Task: estimate the DFT-LDA result for MgGa (space group Cmmm) (remark: doubtful).
Answer: intraband plasma frequency ω_p (isotropic average) 8.694 eV and ⟨ρλ⟩ (orientational average) 8.685 10⁻¹⁶ Ω m²

Q: What does DFT (PBEsol) give for Au1 Sn1 Sr1 (space group P4/nmm) (lattice parameters set to SrRhSn values)?
A: The intraband plasma frequency ω_p (isotropic average) is 3.308 eV, the unscreened plasma energy in the basal plane is 3.653 eV, the c-axis Drude plasma frequency is 2.476 eV, the ⟨ρλ⟩ (orientational average) is 18.22 10⁻¹⁶ Ω m², the bulk resistivity × MFP, basal plane is 14.72 10⁻¹⁶ Ω m² and the c-axis resistivity–mean free path product is 34.73 10⁻¹⁶ Ω m².

Task: estimate the r2SCAN meta-GGA result for Mg1 Sc1 Y1 (space group I4mm).
Answer: intraband plasma frequency ω_p (isotropic average) 2.430 eV, unscreened plasma energy in the basal plane 2.409 eV, c-axis Drude plasma frequency 2.472 eV, ⟨ρλ⟩ (orientational average) 22.36 10⁻¹⁶ Ω m², bulk resistivity × MFP, basal plane 23.46 10⁻¹⁶ Ω m² and c-axis resistivity–mean free path product 20.43 10⁻¹⁶ Ω m²

Task: estimate the BEEF-vdW result for Ir1 Ru5 (space group P-62m).
Answer: intraband plasma frequency ω_p (isotropic average) 7.443 eV, unscreened plasma energy in the basal plane 7.152 eV, c-axis Drude plasma frequency 7.991 eV, ⟨ρλ⟩ (orientational average) 5.258 10⁻¹⁶ Ω m², bulk resistivity × MFP, basal plane 5.676 10⁻¹⁶ Ω m² and c-axis resistivity–mean free path product 4.585 10⁻¹⁶ Ω m²

Task: estimate the DFT (PBEsol) result for Ca1 Ge1 Pt2 Si1 (space group I4mm).
Answer: intraband plasma frequency ω_p (isotropic average) 5.238 eV, unscreened plasma energy in the basal plane 5.399 eV, c-axis Drude plasma frequency 4.901 eV, ⟨ρλ⟩ (orientational average) 11.38 10⁻¹⁶ Ω m², bulk resistivity × MFP, basal plane 10.16 10⁻¹⁶ Ω m² and c-axis resistivity–mean free path product 14.97 10⁻¹⁶ Ω m²

Task: estimate the r2SCAN meta-GGA result for N2 Ni1 Y2 (space group I4/mmm) (remark: doubtful).
Answer: intraband plasma frequency ω_p (isotropic average) 1.541 eV, unscreened plasma energy in the basal plane 1.140 eV, c-axis Drude plasma frequency 2.127 eV, ⟨ρλ⟩ (orientational average) 77.77 10⁻¹⁶ Ω m² and c-axis resistivity–mean free path product 42.59 10⁻¹⁶ Ω m²

Q: What does r2SCAN meta-GGA give for B11 TiAg (space group P4/nmm)?
A: The intraband plasma frequency ω_p (isotropic average) is 4.386 eV, the unscreened plasma energy in the basal plane is 4.785 eV, the c-axis Drude plasma frequency is 3.451 eV, the ⟨ρλ⟩ (orientational average) is 18.03 10⁻¹⁶ Ω m², the bulk resistivity × MFP, basal plane is 16.73 10⁻¹⁶ Ω m² and the c-axis resistivity–mean free path product is 21.36 10⁻¹⁶ Ω m².

Task: estimate the DFT (PBEsol) result for Cu4 La1 Y1 (space group F-43m).
Answer: intraband plasma frequency ω_p (isotropic average) 4.015 eV, ⟨ρλ⟩ (orientational average) 9.500 10⁻¹⁶ Ω m², ν_H 0.367, longitudinal wave velocity of the polycrystalline aggregate 3.974 km/s, shear sound speed (polycrystalline) 1.822 km/s and elastic Debye temperature θ_D 237.6 K

Task: estimate the DFT (PBEsol) result for Cu1 Pt1 Ta1 Zn1 (space group F-43m) (remark: doubtful: two programs disagree under PBEsol).
Answer: intraband plasma frequency ω_p (isotropic average) 1.998 eV

Task: estimate the DFT (PBEsol) result for In4 La1 Y1 (space group F-43m).
Answer: intraband plasma frequency ω_p (isotropic average) 3.125 eV, ⟨ρλ⟩ (orientational average) 23.21 10⁻¹⁶ Ω m², ν_H 0.272, longitudinal wave velocity of the polycrystalline aggregate 3.862 km/s, shear sound speed (polycrystalline) 2.162 km/s and elastic Debye temperature θ_D 243.8 K

Q: What does DFT (PBEsol) give for Co4 Sc1 Ti1 (space group F-43m) (lattice parameters set to ScHfCo4 values) (remark: doubtful: two programs disagree under PBEsol)?
A: The intraband plasma frequency ω_p (isotropic average) is 2.779 eV and the ⟨ρλ⟩ (orientational average) is 13.42 10⁻¹⁶ Ω m².